Calculated properties

DFT (r2SCAN) gives KLiO [Pnma] a mean Bader basin volume V_Bader of K of 19.9 Å3, a mean Bader basin volume V_Bader of Li of 3.3 Å3 and a mean Bader basin volume V_Bader of O of 21.6 Å3.
DFT (r2SCAN) predicts that Pd2AuSn2 [P3m1] has a mean Bader basin volume V_Bader of Pd of 17.6 Å3, a mean Bader basin volume V_Bader of Au of 23.0 Å3 and a mean Bader basin volume V_Bader of Sn of 19.7 Å3.
DFT (r2SCAN) predicts that ZrTiCo11 [Imm2] has a mean Bader basin volume V_Bader of Zr of 13.7 Å3, a mean Bader basin volume V_Bader of Ti of 9.5 Å3 and a mean Bader basin volume V_Bader of Co of 12.2 Å3.
r2SCAN+rVV10 predicts that Cs2LiAsS4 [Fddd] has a mean Bader basin volume V_Bader of Cs of 39.6 Å3, a mean Bader basin volume V_Bader of Li of 3.5 Å3, a mean Bader basin volume V_Bader of As of 14.0 Å3 and a mean Bader basin volume V_Bader of S of 36.2 Å3.